Simulation summary

[r2SCAN] CoNi3 (Pmmm), (001) surface, ending in half a plane of Ni over Ni and Co: scalar surface stress ½ Tr f (positive if tensile) = 2.1 N/m
[r2SCAN+rVV10 with HSE06 band edges] orthorhombic ordered CdSe0.25S0.75 (Pmn2_1), Se_S center, 4b site (0.25, 0.33, 0.11), under growth conditions most favorable to the defect: energy of defect formation with the Fermi level at the gap centre = 0.06 eV
[r2SCAN] monoclinic Cu2ZnSiTe2Se2(110) surface (C2), terminated by a half layer of Zn over Te and, on the other side, terminated by a half layer of Zn over Se: mean E_surf = 0.42 J/m², mean surface stress (fxx + fyy)/2 (tension positive) = 0.2 N/m
[HSE06] low quartz (silicon(IV) oxide), As_Si-C_Si pair: pairing energy (EF at the VBM, positive means attraction) = -0.40 eV, pairing energy (neutral pair from neutral constituents, positive means attraction) = 0.65 eV
[r2SCAN] rhombohedral Ba6Y2W3O18(10-14) surface (R-3m), terminated by Ba over O: energy of occupied surface states above the valence band maximum = 0.57 eV, scalar surface stress ½ Tr f (positive if tensile) = 0.7 N/m
[HSE06] rhombohedral Li16Ta2ON8(0001) surface (R-3), terminated by 3 Li over 3 N, from the bulk band edges: electron affinity (EA) = -0.56 eV
[r2SCAN with HSE06 band edges] kyanite-type Al2GeO5 (P-1), Co on Al's site, site 2i at 0.04 0.32 0.3: emission FWHM at 300 K for electron capture in charge state +1 = 0.62 eV
[r2SCAN+U] NiMnSc2O6 (P21/c), (001) surface, ending in half a plane of Sc2O2 over O, from the bulk band edges: electron affinity (EA) = 2.83 eV
[r2SCAN] rhombohedral Li2(BH4)(NH2) (R-3), (02-21) facet, terminated by H over 2 H: surface energy σ = 0.18 J/m²
[r2SCAN with HSE06 band edges] Ca2B6O11 (P21/c), O vacancy, site 4e at 0.07 0.2 0.15, in the growth that favours it most (remark: further charges may be stable): energy of defect formation with the Fermi level at the gap centre = 2.10 eV
[r2SCAN] orthorhombic LaMgFe2Al7(010) surface (Pbam), terminated by Al over LaAl2: scalar surface stress ½ Tr f (positive if tensile) = 0.6 N/m
[r2SCAN] orthorhombic Sr2IrSi3(001) surface (Fmmm), terminated by 2 Sr over 2 Si: work function φ = 2.20 eV
[r2SCAN+rVV10 on a learned potential's paths] tetragonal ordered AlSb0.5As0.5 (P-4m2), interstitial Al diffusion, ion charge: 3, path: the easiest: migration barrier = 0.62 eV
[HSE06] rutile tin(IV) oxide, V_Sn center (remark: v_Sn(0) can rearrange into a lower defect; the host may rearrange around v_Sn(0); v_Sn can rearrange into a lower defect; shallow levels aren't counted): highest thermodynamically stable charge state = 0 e
[HSE06] tetragonal AgBiCu2F8(112) surface (I422), terminated by F over F, F, F and AgBiCu2, from the bulk band edges: ionization potential = 7.87 eV
[r2SCAN+rVV10 with HSE06 band edges] rhombohedral Ba3Al3As5 (R-3c), O_As center, 18e position (0.63, 0, 0.25), grown under conditions most conducive to this defect: charge-state +1 formation energy (EF at the VB maximum) = 0.15 eV, charge-state 0 formation energy (EF at the VB maximum) = 1.92 eV, charge-state -1 formation energy (EF at the VB maximum) = 3.12 eV